Calculated properties

Task: estimate the DFT (r2SCAN) result for HfZrSnC [P63mc].
Answer: mean density of states in a window of roughly ±0.2 eV centred on EF 0.372 states/eV per atom